First-principles data

r2SCAN run on Ag1 In1 O1 (Cmme, #67) finished: density of electronic states g(E) within roughly 0.4 eV on either side of the Fermi level = 0.132 states/eV per atom